BaCaMgSn$_{2}$ (space group I-4m2) by DFT (r2SCAN) → density of states at the Fermi level 0.21 per eV per atom
NaTlMnCl$_{5}$ (space group C2/c) by r2SCAN+U+rVV10 → V/N 27.4 Å3/atom
LaCo2BP (space group I4mm) by DFT (r2SCAN) → bare conduction-electron plasma energy E$_{p}$ 3.03 eV, minimum Drude plasma frequency over polarization directions 2.73 eV, lowest volume plasmon energy E$_{p}$ 14.11 eV, α$_{s}$ (opaque sample) 48 %, fraction of daylight transmitted by a 10-nm-thick film 28 %, energy width ΔE of the hyperbolic window 0.00 eV
KEuS2 (space group R-3m) by r2SCAN+rVV10 → ρλ along the worst axis 269 ×10⁻¹⁶ Ω m², degree of spin polarization of the current 100 %